Simulation summary

At the WC level, the (100) surface plane of tetragonal GaAl₂P₂Sb (No. 119) (6.0-Å-thick slab) (remark: doubtful) shows a WF of 4.97 eV.
According to DFT-r2SCAN, the (112̄0) surface plane of trigonal BaLaAl₂Ge₂ (No. 164) (8.6-Å-thick slab) has a WF of 3.58 eV.
According to r2SCAN+D3(BJ)-ATM, the (100) surface plane of tetragonal AgCu₄Al₂ (No. 139) (4.5-Å-thick slab) has a WF of 4.19 eV.
According to HISS, the (110) surface of SrCaAg (C2/m) (8.1 Å film) has a WF of 2.52 eV.
At the DFT-PBEsol level, the (100) surface plane of tetragonal In₂BP₃ (No. 119) (5.6-Å-thick slab) (remark: doubtful) shows a WF of 4.94 eV.
At the r2SCAN+D3(BJ) level, a nanosheet of monoclinic NbMo₂SSe₅ (No. 8) (layer count 1) shows a WF of 5.61 eV.
At the DFT-HSE06 level, the (100) surface plane of tetragonal Ag₂CuInS₄ (No. 82) (8.4-Å-thick slab) shows a WF of 5.63 eV.
According to DFT-r2SCAN, the (110) surface plane of monoclinic Pt₃Sn₄ (No. 12) (8.0-Å-thick slab) has a WF of 4.62 eV.